Simulation summary

HSE06 hybrid DFT run on Ir3Ru3V2 (space group P-6m2, #187), Pt atom occupying an Ir lattice site (Pt_{Ir}), 1 in 9 finished: substitution energy = -0.1 eV
PET-MAD-S 1.6 (machine-learned potential) run on Hg3Y (space group P63/mmc, #194), Ag atom occupying a Hg lattice site (AgHg), 1 in 18 finished: substitution energy = 0.2 eV
HSE06+D3(BJ) run on 4Ha-niobium(IV) selenide, Ag atom occupying a Nb lattice site (AgNb) (site 3 of 3), 1 in 12 finished: substitution energy = 4.3 eV
HSE06 hybrid DFT run on AlGaIn2Sb4 (space group P-4m2, #115), Zn atom occupying a Ga lattice site (ZnGa), 1 in 4 (remark: doubtful: it includes the strain energy of another functional's geometry) finished: substitution energy = 0.7 eV